DFT results

| compound | case | method | remark | (0/-1) charge transition level above the a-Si₃N₄ VBM [eV] |
|---|---|---|---|---|
| an N dangling bond (backed by two Si) near the interface of SiO2 on Si3N4 (model 2) | 1.2 Å into the amorphous Si3N4 from interface 2 | r2SCAN | one site in one model; the same calculation in HSE06 missed its lab check | 1.01 |